| Compound | Symmetry | System | Theory | Remark | Result |
|---|---|---|---|---|---|
| BiK2Mg2Sb | P4mm | - | DFT-LDA | - | shear modulus (Hill average) 15.87 GPa; Young's modulus (Hill average) 39.79 GPa; elastic constant C11 60.35 GPa; elastic constant C12 9.47 GPa; elastic constant C13 15.62 GPa |
| WMo11 | Immm | - | MACE-MPA-0 (machine-learned potential) | - | volume 15.7 Å³/atom |
| NaGaAsH | P63mc | - | DFT (PBEsol) | - | shear modulus (Hill average) 24.72 GPa; Young's modulus (Hill average) 60.49 GPa; elastic constant C11 100.2 GPa; elastic constant C12 30.35 GPa; elastic constant C13 16.87 GPa |
| Au3NbTe4 | Ima2 | - | r2SCAN meta-GGA | - | formation energy -0.12 eV/atom |
| Mg4Pt3Zn | P4/mmm | - | PET-OMat-S (machine-learned potential) | - | bulk modulus 102 GPa |
| CN4Ta3V2 | P3m1 | - | DFT (PBEsol) | - | formation energy -1.11 eV/atom |
| Cl3IO8Rb4 | Imm2 | uniaxially strained by +2% along [010] | r2SCAN meta-GGA | - | longest distance from O to its first shell of neighbours 1.869 Å; mean transverse strain -0.423 % |
| Cl6HgRbTl | P312 | - | r2SCAN+SOC | doubtful: it includes the strain energy of another functional's geometry | formation energy -1.14 eV/atom |
| Co4MgZnZr2 | Amm2 | - | DFT (PBEsol) | - | volume 13.7 Å³/atom |
| Ga2GeIr4PbSr4 | I4mm | - | PET-OMAD-S (machine-learned potential) | - | formation energy -0.44 eV/atom |
| AlIrLiNb | P-42m | under biaxial strain of -1.6% in the (100) plane | HSEsol | - | computed band gap 0.00 eV |
| AgH2O4P | Fdd2 | lattice parameters set to KH2PO4 values | HSE06 hybrid DFT | - | computed smallest direct gap 4.568 eV |
| Cu7Si2 | P-3m1 | pressure: 3 GPa | r2SCAN meta-GGA | - | density of states within about 0.2 eV of the Fermi level 0.226 states/eV per atom |
| PdPt2Sb2 | R-3m | uniaxially strained by -2% along [11-20] | DFT (PBEsol) | - | density of states within about 0.2 eV of the Fermi level 0.364 states/eV per atom; energy relative to the unstrained cell 1.558 meV/atom; uniaxial stress, positive in tension -1.278 GPa |
| AgBaO4P | I-4 | - | B3LYP | - | median energy of the optical transitions 13.02 eV |
| half-Heusler GePtTi | - | +2.4% shear, axes [001] and [110] | DFT (PBEsol) | - | hole mass (harmonic mean over directions) 0.653 m_e; energy relative to the unstrained cell 2.653 meV/atom; shear stress 2.047 GPa |
| C2H4Bi4 | Cc | - | rVV10 | - | formation energy 0.27 eV/atom |
| Al5GaN5As | P1 | +1.2% biaxial strain in the (001) plane | r2SCAN+D3(BJ)-ATM | - | mean electron effective mass 0.26 m_e |
| P3SbSn2Zn2 | C2 | - | MACE-MPA-0 (machine-learned potential) | - | shear modulus (Hill average) 27.88 GPa; Young's modulus (Hill average) 72.95 GPa; Poisson's ratio (Hill average) 0.308; longitudinal speed of sound in a polycrystal 4.581 km/s; transverse speed of sound in a polycrystal 2.413 km/s; elastic Debye temperature 273.7 K |
| ThRhAs | F-43m | - | HSE06 hybrid DFT | - | computed smallest direct gap 1.417 eV; hole mass (harmonic mean over directions) 0.227 m_e |
| NaScO2 | R-3m | on the lattice of NaYbO2 | r2SCAN meta-GGA | - | hole mass (harmonic mean over directions) 2.288 m_e |
| ClCsO2 | Cmcm | under biaxial strain of +3% in the (100) plane | mTASK | - | computed smallest direct gap 4.949 eV |
| Fe4MnPd3 | P4/mmm | - | r2SCAN meta-GGA | - | formation energy -0.07 eV/atom |
| Ba2HfOS3 | Immm | - | vdW-DF-cx | without LO-TO splitting | highest zone-center phonon frequency 398 cm-1 |